## SrAgZnGa$_2$ in I$\bar{4}$m2, no. 119
r²SCAN results
electric field gradient V$_{zz}$ at Zn: -0.32 ×10²¹ V/m²
asymmetry parameter of the electric field gradient at Zn: 0.00
modulus of the zinc nuclear quadrupole coupling e²Qq/h: 0.952 MHz
highest NQR transition frequency for Zn: 0.286 MHz
electric field gradient V$_{zz}$ at Ga: 1.71 ×10²¹ V/m²
asymmetry parameter of the electric field gradient at Ga: 0.68

## Pd3Ag5 in Cmmm
r²SCAN results
average Bader volume per Pd atom: 16.8 Å³
average Bader volume per Ag atom: 16.0 Å³